DFT results

RhNiCu2 (R-3m), (11-20) surface, 6.4 Å film
functional: HSE06
total magnetic moment per atom: 0.44 μB/atom

GeTe₆Ti (C2/m, monoclinic)
functional: PBEsol+DMFT
largest paramagnetic-state d-shell local moment at long times: 0.065 μ_B
largest instantaneous d-shell magnetic moment: 1.580 μ_B

HfTa4C5 (I4/m), F substituting for C (next to 2 Hf and 4 Ta), 1 in 15
functional: MS1
mean density of states in a window of roughly ±0.4 eV centred on E_F: 0.321 states/eV per atom

Mg₅Pd₂Sr (Immm, orthorhombic)
functional: PBEsol
enthalpy of formation: -0.40 eV per atom